Calculated properties

formula; space group; system; experimental value; theory; remark; electron affinity [eV]
ordered Ge0.5Si0.5O2; Cmmm; (010) face, 12.3 Å thick; -; LAK; -; 5.2
InGaN2; P3m1; (11-20) surface, 5.0 Å film; -; GGA-PBEsol; -; 4.7
LiZnP; F-43m; (110) surface, 6.1 Å film; -; r²SCAN+D3(BJ); -; 3.4
Li3Bi; P63/mmc; (0001) surface, 4.2 Å film; -; PBE+D3(BJ); -; 2.0
monoclinic hafnium(IV) oxide; -; (001) face, 10.3 Å thick; HfO2 (phase not stated): electron affinity = 2.7 eV; HSEsol; -; 3.0
ordered Sc0.5Al0.5N; R-3m; (11-20) face, 4.6 Å thick; -; GGA-PBE; -; 3.4
InGaAlAs3; Imm2; (010) face, 8.2 Å thick; -; PBE+D3; -; 4.0
gallium monoarsenide; R-3m; (0001) face, 6.7 Å thick; GaAs (cubic, F-43m): electron affinity = 4.07 eV; r²SCAN; -; 3.7
In3P2As; I-4m2; (100) face, 6.4 Å thick; -; GGA-PBE; -; 4.5
α-elemental tin; Fd-3m; (110) face, film thickness: 9.4 Å, termination: H; -; GGA-PBE; -; 4.3
In3PAs2; Imm2; (100) surface, 8.5 Å film; -; HSE; -; 3.7
germanium(II) sulfide; -; ultrathin sheet; -; GGA-PBE; -; 3.3
SnSSe; P63mc; ultrathin sheet, 1-layer; -; PBE+D3(BJ); doubtful; 5.4
Si3GeSn2; I-4m2; (100) face, film thickness: 8.3 Å, termination: H; -; GGA-PBEsol; -; 3.6
germanium carbide; P-6m2; ultrathin sheet, 3L; -; HSE06@PBE; -; 3.1
ordered Mg0.25Zn0.75S0.5Se0.5; P3m1; (11-20) face, 4.0 Å thick; -; GGA-PBE; -; 3.3
lithium chloride; -; film with its surfaces parallel to the (110) planes, with a thickness of about 7 Å; -; HSE06@PBE; -; 1.4
ScInO3; R-3; (0001) face, 19.1 Å thick; -; GGA-PBEsol; -; 3.3
beta-trigermanium tetranitride; P63/m; (0001) face, 6.2 Å thick; -; LDA; -; 5.1
Ga2TeSe; R3m; sheet, 3 layers; -; rev-vdW-DF2; doubtful; 4.2
AgGaNBr; R3m; (11-20) face, 6.6 Å thick; -; GGA-PBEsol; -; 4.9
AuGaTe2; R3m; (11-20) surface, 6.8 Å film; -; GGA-PBEsol; -; 4.6
GaAlPSb; R3m; (11-20) surface, 4.1 Å film; -; GGA-PBEsol; -; 3.7
Al2NP; P3m1; (11-20) surface, 8.7 Å film; -; GGA-PBEsol; -; 4.0
ordered PbS0.5Se0.5; R-3m; (11-20) face, 8.5 Å thick; -; WC; -; 3.4
ZnBr2; -; sheet; -; r²SCAN; -; 3.3
magnesium dicarbide; I4/mmm; (001) face, 11.2 Å thick; -; SCAN; -; 4.4
ordered Sn0.5Ge0.25Si0.25; P3m1; (11-20) face, film thickness: 4.3 Å, termination: H; -; GGA-PBE; -; 3.2
beta-trisilicon tetranitride; -; (0001) face, 4.4 Å thick; Si3N4 (amorphous): electron affinity = 2 eV; PBE0@PBE; -; 3.8
ZrO2; -; (100) film, about 8 Å thick, with S for the outermost O; -; GGA-PBEsol; -; 5.2
ordered InSe0.5S0.5; R3m; ultrathin sheet, 3L; -; PBE+D3(BJ); doubtful; 5.0
orthorhombic calcium titanium trioxide; -; (001) face, 5.3 Å thick; -; GGA-PBE; -; 3.0